Calculated properties

We ran GGA-PBE on PdAu<sub>2</sub>AgCu<sub>2</sub>Sn<sub>2</sub> [Pm, No. 6] and found that its E<sub>form</sub> is -0.12 eV/atom.

We ran PBE+D3(BJ) on VSnSSe<sub>3</sub> [Cm, No. 8] and found that its E<sub>form</sub> is -0.50 eV/atom.

When Sn2PbMg3Se6 [C2/m] is calculated with GGA-PBE, the E<sub>form</sub> is -0.81 eV/atom.

When Au<sub>5</sub>CuSn<sub>6</sub> [P-3m1, No. 164] is calculated with vdW-DF-C09 (remark: doubtful: it includes the strain energy of another functional's geometry), the E<sub>form</sub> is -0.09 eV/atom.

When Hf<sub>3</sub>Ti<sub>2</sub>N<sub>5</sub> [Immm, No. 71] is calculated with GGA-PBEsol (remark: doubtful: it includes the strain energy of another functional's geometry), the E<sub>form</sub> is -1.93 eV/atom.

We ran WC on D023-ZrGa3 [I4/mmm] (remark: doubtful: it includes the strain energy of another functional's geometry) and found that its E<sub>form</sub> is -0.53 eV/atom.

We ran PBE+D3(BJ) on a sheet of MoSeTe [P63mc] (1 layer) and found that its E<sub>form</sub> is -0.33 eV/atom.

We ran rev-vdW-DF2 on a sheet of Sn2SeTe [P21/m] (1 layer) and found that its E<sub>form</sub> is -0.23 eV/atom.